First-principles data

When tetragonal P42/nmc Hf0.5Zr0.5O2 with La and P substituting 9.38% and 9.38% of the cations, respectively (0 GPa, Hf13Zr13La3P3O64 quasirandom supercell, single configuration) is calculated with r²SCAN+rVV10 (remark: the tetragonal cell is distorted, and is tetragonal only on average), the mean Z* of La is 4.28 e, the mean Z* of Hf is 5.23 e, the mean Z* of Zr is 5.32 e, the mean Z* of P is 4.09 e and the mean Z* of O is -2.54 e.